Computed values

formula & space group & system & functional & remark & surface formation energy [J/m2] \\
\hline
Au5In2 & C2/c & (001) surface, 15.0 Å film & HISS & doubtful: it includes the strain energy of another functional's geometry & 1.0 \\
monoclinic GaLa₂N₃(001) surface & C2/c & 5.9-Å-thick slab & HSE06 hybrid DFT & - & 1.3 \\
cubic AgAuMg₂(110) surface & Fm3̄m & 9.2-Å-thick slab & TM & doubtful: it includes the strain energy of another functional's geometry & 1.1 \\
Ni2As & Fm-3m & (111) surface, 12.5 Å film & r2SCAN meta-GGA & - & 1.0 \\